harmonic transition-state theory on r2SCAN+rVV10//rev-vdW-DF2 gives the reaction IrCp(CO)2* → IrCp(CO)* + CO* on Ir(111) precovered with 5.6 CO per nm² (simulation cell of 1.61 nm² in the surface plane) (remark: the same calculation in rev-vdW-DF2 missed its lab check on clean surfaces' barriers; an adsorbate's ring lies on the surface, and has nearly left its metal; may be too fast, as any rise to the separated fragments isn't counted) a base-10 logarithm of the forward reaction rate constant in s⁻¹ at 200 °C of 10.3, a base-10 logarithm of the forward reaction rate constant in s⁻¹ at 300 °C of 10.7 and a base-10 logarithm of the forward reaction rate constant in s⁻¹ at 400 °C of 11.0.